Task: estimate the MS1 result for the (001) surface of TlHfS2Cl (P21/m) (8.4 Å film).
Answer: E_vac − E_CBM 4.40 eV

Task: estimate the HSE result for the (110) facet of tetragonal O1 S1 Zn2 (I4̄2d, tetragonal) (5.2 Å thick).
Answer: E_vac − E_CBM 3.58 eV

Task: estimate the HSE06+D3 result for a two-dimensional (2D) nanosheet of monoclinic B7 N4 P3 (Cm, monoclinic) (1L).
Answer: E_vac − E_CBM 2.68 eV

Q: What does r²SCAN give for the (100) surface of triclinic CuWO4 (P-1) (9.3 Å film) (remark: not the ground state; doubtful: the run may have ended in a false, metastable or unconverged electronic or spin state)?
A: The E_vac − E_CBM is 5.35 eV.

Task: estimate the r2SCAN+SOC result for the (112̄0) facet of rhombohedral Al1 Ga4 N2 P3 (R3m, rhombohedral) (3.6 Å thick).
Answer: E_vac − E_CBM 3.30 eV

Task: estimate the HSE result for a sheet of NiS6F2 (C2/m) (2 layers) (remark: not the ground state; doubtful: the k-points may have missed a band edge, or a crossing of bands).
Answer: E_vac − E_CBM 3.93 eV

Task: estimate the HSEsol result for the (100) facet of tetragonal Br1 Cs2 N3 (P4/mbm, tetragonal) (9.4 Å thick).
Answer: E_vac − E_CBM 0.93 eV

Q: What does HSE06+D3 give for a sheet of P2S3 (Pmn21) (2 layers)?
A: The E_vac − E_CBM is 3.25 eV.

Task: estimate the TM result for a film with its surfaces parallel to the (100) planes of Mg2 N3 Ta1 (~10 Å slab cut parallel to {11-20} of the hexagonal parent structure, with Ca occupying the outermost Mg sites).
Answer: E_vac − E_CBM 1.19 eV

Task: estimate the r2SCAN+D4 result for the (010) facet of orthorhombic Hg1 In4 Se3 (Pmn2₁, orthorhombic) (8.0 Å thick).
Answer: E_vac − E_CBM 3.65 eV

Task: estimate the sX-LDA result for the (001) facet of cubic As1 Rh1 S1 (P2₁3, cubic) (14.4 Å thick).
Answer: E_vac − E_CBM 4.86 eV

Q: What does rVV10 give for a two-dimensional (2D) nanosheet of tetragonal I1 N1 Th1 (P4/nmm, tetragonal) (2-layer-thick film)?
A: The E_vac − E_CBM is 3.40 eV.

Task: estimate the HISS result for the (001) facet of orthorhombic Ge1 Mg1 Sr1 (Pnma, orthorhombic) (16.9 Å thick).
Answer: E_vac − E_CBM 1.99 eV

Q: What does r²SCAN give for the (010) facet of monoclinic N2 Sc4 Se3 (C2/m, monoclinic) (3.7 Å thick)?
A: The E_vac − E_CBM is 3.34 eV.

Q: What does sX-LDA give for a two-dimensional (2D) nanosheet of monoclinic S1 Te1 W1 (Pm, monoclinic) (1L)?
A: The E_vac − E_CBM is 3.99 eV.

Q: What does r2SCAN+D3(BJ) give for a sheet of Sn3S5Se (P31m) (1 layer) (remark: doubtful)?
A: The E_vac − E_CBM is 5.08 eV.

Task: estimate the HSE result for the (112̄0) facet of hexagonal Ca1 Cd1 H1 P1 (P6₃mc, hexagonal) (10.5 Å thick).
Answer: E_vac − E_CBM 2.61 eV

Task: estimate the r²SCAN result for the (110) facet of cubic Cu1 Mg1 P1 (F4̄3m, cubic) (4.1 Å thick).
Answer: E_vac − E_CBM 2.84 eV

Task: estimate the mTASK result for the (110) facet of orthorhombic ordered Si₀.₅Ge₀.₂₅Sn₀.₂₅ (Fmm2, orthorhombic) (13.0 Å thick hydrogen-passivated film).
Answer: E_vac − E_CBM 3.25 eV

Q: What does MS-PBEl give for the (112̄0) facet of trigonal I1 K1 O6 Pt1 (P312, trigonal) (7.8 Å thick)?
A: The E_vac − E_CBM is 5.09 eV.

Q: What does HISS+SOC give for the (100) facet of tetragonal Ba1 Ge1 Li2 O4 (I4̄2m, tetragonal) (13.4 Å thick)?
A: The E_vac − E_CBM is 2.22 eV.

Q: What does MVS give for a two-dimensional (2D) nanosheet of orthorhombic Al1 Cr1 Se3 (Cmc2₁, orthorhombic) (1L)?
A: The E_vac − E_CBM is 5.58 eV.

Q: What does HSE give for the (010) facet of monoclinic La1 Nb1 O4 (P2/c, monoclinic) (11.3 Å thick)?
A: The E_vac − E_CBM is 2.62 eV.

Q: What does HSE give for the (100) facet of tetragonal K2 Nb1 O4 Rb1 (I4̄2m, tetragonal) (5.9 Å thick)?
A: The E_vac − E_CBM is 0.96 eV.